carbon diffusion along the Σ5 (310)[001] symmetric tilt grain boundary in fcc copper | PBEsol (remark: the same calculation in r2SCAN missed its lab check) | migration activation energy Em of the C interstitial along [001]: 0.77 eV | migration activation energy Em of the C interstitial along [13̄0]: 1.14 eV
lateral C diffusion within the coincidence-lattice interface of Cu(111) on N-terminated TiN(111), matched at 4:3 surface cells, rotated by 30°, TiN strained by -2.4% and -2.4% | PBEsol (remark: the same calculation in r2SCAN missed its lab check; an idealized interface) | migration activation energy Em of the C interstitial along [1̄01]: 1.06 eV | migration activation energy Em of the C interstitial along [12̄1]: 1.06 eV
C diffusion in bulk Ir | RPBE (remark: the same calculation in r2SCAN missed its lab check) | C interstitial migration energy barrier: 1.49 eV